* low-density a-InGaZnO₄ (ρ = 5.53 g/cm³), In atom (neighbours O at 2.11, 2.14, 2.16, 2.26, 2.27 and 2.35 Å; nearest metal Zn at 3.00 Å; 5.82 Å from the defect) at an O vacancy holding one H (charge 0; as H on metal; the missing O was bonded to 1 Ga and 2 Zn; nearest metals Zn at 1.6 Å, Zn at 1.8 Å, Ga at 2.2 Å, Zn at 3.3 Å and Ga at 3.3 Å): HSE06 on r²SCAN geometries (remark: a learned potential made the glass; this form is never the stable one in HSE06) site-projected s spin magnetisation (PAW sphere) 0.001 electrons, p-projected spin density integrated over the atomic PAW sphere 0.001 electrons, d-orbital spin population in the atom's PAW sphere 0.001 electrons